Calculated properties

Co$_{3}$Mn$_{2}$V [No. 65] | r2SCAN | electrons per atom (filled shells, V 3d): 3.9 | band centre from the Fermi level (filled shells, V 3d): -2.61 eV | electrons per atom (filled shells, Mn 3d): 5.7 | band centre from the Fermi level (filled shells, Mn 3d): -2.38 eV | electrons per atom (filled shells, Co 3d): 7.8 | band centre from the Fermi level (filled shells, Co 3d): -2.36 eV
C16H22Fe3N2O20P4 [P-1] | r2SCAN+rVV10 | electrons per atom (filled shells, C 2p): 2.4 | band centre from the Fermi level (filled shells, C 2p): -7.58 eV | electrons per atom (filled shells, P 3p): 1.2 | band centre from the Fermi level (filled shells, P 3p): -8.26 eV | electrons per atom (filled shells, O 2p): 4.8 | band centre from the Fermi level (filled shells, O 2p): -6.42 eV
AuEr [No. 63] | r2SCAN | electrons per atom (filled shells, Er 5d): 2.2 | band centre from the Fermi level (filled shells, Er 5d): -2.61 eV | electrons per atom (filled shells, Au 5d): 9.5 | band centre from the Fermi level (filled shells, Au 5d): -5.33 eV
Mo$_{2}$NaO$_{12}$P$_{3}$ [No. 5] | r2SCAN+U | electrons per atom (filled shells, Mo 4d): 3.7 | band centre from the valence band top (filled shells, Mo 4d): -3.90 eV | electrons per atom (filled shells, P 3p): 1.0 | band centre from the valence band top (filled shells, P 3p): -6.33 eV | electrons per atom (filled shells, O 2p): 5.0 | band centre from the valence band top (filled shells, O 2p): -4.09 eV